Computed values

an O vacancy near the interface of HfO2 on Ga-terminated GaAs(001), 2.3 Å into the amorphous HfO2 from interface 2, the lower cation-terminated (001) face of GaAs against HfO2, at a site bonded to 3 Hf by HSE06 (remark: one site in one model; the defect moves or rebonds away from this site) => net spin magnetic moment in charge state +2 0.00 μB, d_min(Hf–Hf) across the vacancy, q = +2 3.36 Å
interface-adjacent O vacancy for o-HfO2(100) on a-SiO2, site in the amorphous SiO2 film, 3.0 Å off interface 1, CN = 2 (Si) by HSE06 (remark: one site in one model) => net spin magnetic moment in charge state +1 1 μB, d_min(Si–Si) across the vacancy, q = +1 3.67 Å, peak single-atom spin from Hirshfeld population analysis, on Si, in the +1 charge state 0.67 μB
an O vacancy with added N near the interface of amorphous SiO2 on amorphous InGaZnO4, 3.1 Å into the amorphous InGaZnO4 from interface 2 by HSE06 (remark: one site in one model; the passivant doesn't stay bonded at the defect; its depth differs with its charge) => net spin magnetic moment in charge state +5 0.00 μB, shortest bond distance from the N atom, to a neighbouring O, charge state +5 1.238 Å, IAO-based partial atomic charge on N at total charge +5 0.36 e
N_O with added H near the a-Al2O3/a-InGaZnO4 interface, 2.7 Å deep in a-InGaZnO4, measured from interface 2 by HSE06 (remark: one site in one model; the passivant doesn't stay bonded at the defect) => net spin magnetic moment in charge state +6 0.00 μB
N on O's site near the interface of amorphous Al2O3 on amorphous InGa3Zn2O8, 1.8 Å into the amorphous Al2O3 from interface 1, at a site bonded to 2 Al + 1 Ga by HSE06 (remark: one site in one model) => net spin magnetic moment in charge state +2 1 μB, shortest bond distance from the N atom, to a neighbouring O, charge state +2 1.335 Å, IAO-based partial atomic charge on N at total charge +2 -0.30 e, peak single-atom spin from Hirshfeld population analysis, on N, in the +2 charge state 0.60 μB
an adatom of Ni on free-standing monolayer GeS (puckered) by HSE06 (remark: the same atoms are lower as another defect; such sites, shapes and spins missed their lab check) => net spin magnetic moment (q = +1) 1 μB, shortest Ni–S interatomic distance at charge +1 2.24 Å, vertical distance of Ni above the outermost atomic plane, charge +1 0.95 Å, Bader net charge on nickel in charge state +1 0.37 e, net spin magnetic moment (q = 0) 0.0 μB, shortest Ni–S interatomic distance at charge 0 2.09 Å
missing O atom with Cl added, near the boundary of amorphous HfO2 on amorphous InGaZnO4, 0.0 Å deep in a-HfO2, measured from interface 1 by HSE06 (remark: one site in one model) => net spin magnetic moment in charge state +1 0.00 μB, shortest bond distance from the Cl atom, to a neighbouring Zn, charge state +1 2.436 Å, IAO-based partial atomic charge on Cl at total charge +1 -0.38 e
O interstitial near the amorphous Al2O3/amorphous In3GaZn2O8 interface, 2.7 Å into the amorphous In3GaZn2O8 from interface 1, bonded to 1 In + 1 O + 1 Zn at charge +1, bonded to 2 Ga + 1 In at charge -2 by HSE06 (remark: one site in one model; the defect moves or rebonds away from this site) => net spin magnetic moment in charge state 0 0.00 μB, shortest bond distance from the O atom, to a neighbouring Ga, charge state 0 1.862 Å, IAO-based partial atomic charge on O at total charge 0 -0.95 e
C_O with added H near the a-Al2O3/a-InGaZn4O7 interface, 1.9 Å deep in a-InGaZn4O7, measured from interface 1 by HSE06 (remark: one site in one model) => net spin magnetic moment in charge state +1 0.00 μB
defect-free freestanding graphene with one F atom on it, at the point of landing by RPBE-D3(0) on r²SCAN+rVV10 geometries (remark: the spin state depends on the k-mesh) => magnetic moment from the integrated net spin density 0.00 μB
N vacancy near the interface of SiO2 on Si3N4 (model 2), site in the amorphous Si3N4 film, 1.2 Å off interface 2, CN = 3 (Si) by HSE06 (remark: one site in one model) => net spin magnetic moment in charge state -1 0.00 μB, d_min(Si–Si) across the vacancy, q = -1 2.29 Å
P-substituted Ge dangling-bond site (two Ge and one O back-bonds) near the GeO2/Ge(001) interface, Ge side of interface 1, d = 0.8 Å by HSE06 (remark: one site in one model) => net spin magnetic moment in charge state +1 1 μB, shortest bond distance from the P atom, to a neighbouring O, charge state +1 1.559 Å, IAO-based partial atomic charge on P at total charge +1 0.72 e, peak single-atom spin from Hirshfeld population analysis, on P, in the +1 charge state 0.47 μB